Computed values

Formula & Space group & Theory & Remark & Enthalpy of mixing ΔH$_{mix}$ from the P4/mmm end members TaNi$_{2}$Al$_{3}$ and TaNi$_{2}$Ge$_{3}$ [meV atom⁻¹] \\
\hline
AlGe$_{2}$Ni$_{2}$Ta & I4mm, #107 & HSE06 & doubtful: the cell and its end members may not have kept one structure & -45.92 \\